MnCdSe$_2$ (space group Pm, No. 6)
functional: LDA
effective mass of electrons: 0.15 mₑ

PbBiFeTiO6 (space group Imm2), -1% biaxial strain in the (100) plane
functional: r2SCAN
effective mass of electrons: 1.64 mₑ

Cd$_2$MgCaCl$_8$ (space group P2/m, No. 10), shear strain of +2.25% between the [010] and [100] directions
functional: optB88-vdW
effective mass of electrons: 0.45 mₑ

ordered Mg$_{0.5}$Zn$_{0.5}$Cl$_2$ (space group C2/m, No. 12)
functional: LDA
effective mass of electrons: 0.40 mₑ

PZT 60/40 (space group R3m, No. 160), +1.2% isotropic strain within the (0001) plane
functional: LDA
effective mass of electrons: 0.72 mₑ

PtRb$_2$S$_2$ (space group Immm, No. 71), ε_[100] = -3.6%, uniaxial
functional: r2SCAN
effective mass of electrons: 0.70 mₑ

W$_2$ZnCdO$_8$ (space group P2, No. 3), shear strain of +4.5% between the [001] and [010] directions
functional: PBEsol
remark: doubtful
effective mass of electrons: 1.87 mₑ

cubic CsGeCl3 (space group Pm-3m)
functional: r2SCAN
effective mass of electrons: 0.17 mₑ

ZnCd$_3$Mg$_2$Te$_6$ (space group C222, No. 21), ε_[100] = +1%, uniaxial
functional: r2SCAN
effective mass of electrons: 0.14 mₑ

CdZn2Se3 (space group P3m1), +0.5% uniaxial strain along [11-20]
functional: r2SCAN
effective mass of electrons: 0.12 mₑ

lithium metasilicate (space group Cmc2$_1$, No. 36), -2.4% isotropic strain within the (100) plane
functional: LDA
effective mass of electrons: 0.58 mₑ

bismuth disulfide (space group C2/m, No. 12), uniaxial [100] strain of +1.6%, laterally clamped
functional: PBEsol
effective mass of electrons: 0.36 mₑ

8H-silicon carbide, +1.5% isotropic strain within the (0001) plane
functional: GFN1-xTB (tight binding)
effective mass of electrons: 0.55 mₑ
experimental value: unstrained SiC (phase not stated): electron mass = 0.6 m_e (mean value)

In$_3$AlPAs$_3$ (space group Pm, No. 6), P = 6 GPa
functional: LAK
effective mass of electrons: 0.13 mₑ

Sr2ZrTiO6 (space group Pmm2)
functional: GLLB-SC
effective mass of electrons: 1.88 mₑ

ScInO$_3$ (space group C2/m, No. 12)
functional: PBE
effective mass of electrons: 0.43 mₑ

Ti$_2$PbSrO$_6$ (space group P4/mmm, No. 123), -2% isotropic strain within the (001) plane
functional: LDA
remark: doubtful
effective mass of electrons: 0.59 mₑ

TiZrSn$_2$O$_6$ (space group Pmm2, No. 25), ε_[010] = -1.5%, uniaxial
functional: rev-vdW-DF2
remark: doubtful
effective mass of electrons: 0.52 mₑ

SrCaZrTiO6 (space group P-42c), +1% uniaxial strain along [001]
functional: LDA
effective mass of electrons: 1.08 mₑ

Ga2S2Te (space group I41md), +2.4% biaxial strain in the (001) plane, other dimensions held
functional: PBEsol
remark: doubtful
effective mass of electrons: 0.43 mₑ

ordered WSe$_{0.75}$Te$_{1.25}$ (space group P3m1, No. 156), +1.6% biaxial strain parallel to (0001), zero out-of-plane strain
functional: PBE
effective mass of electrons: 0.52 mₑ

LuYLa$_2$O$_6$ (space group Pm, No. 6)
functional: PBE
effective mass of electrons: 1.42 mₑ

NbLi$_7$O$_6$ (space group R3, No. 146)
functional: PBE
effective mass of electrons: 2.48 mₑ

ZrHf$_2$Si$_3$N$_8$ (space group P1, No. 1), -2% isotropic strain within the (010) plane
functional: PBEsol
effective mass of electrons: 1.13 mₑ

LiScCo4Se8 (space group F-43m)
functional: PBEsol
effective mass of electrons: 0.47 mₑ

HfSi$_2$O$_6$ (space group C222, No. 21), shear strain of +3.6% between the [100] and [010] directions
functional: PBE
effective mass of electrons: 0.59 mₑ

Sr2HfSnO6 (space group P4/m)
functional: PBE
remark: doubtful
effective mass of electrons: 0.46 mₑ

AlZnScO$_4$ (space group R3m, No. 160)
functional: revTPSS
effective mass of electrons: 0.38 mₑ

AlYN$_2$ (space group P3m1, No. 156)
functional: PBEsol
effective mass of electrons: 0.25 mₑ

Mo2S3Se (space group P3m1), +3% biaxial strain in the (0001) plane, other dimensions held
functional: PBE+D3(BJ)
effective mass of electrons: 0.59 mₑ

GaAlN2 (space group P3m1), +3% biaxial strain in the (0001) plane, other dimensions held
functional: PBEsol
effective mass of electrons: 0.21 mₑ

TaVO5 (space group Pm), at 1.5 GPa
functional: r²SCAN+rVV10
remark: doubtful
effective mass of electrons: 1.42 mₑ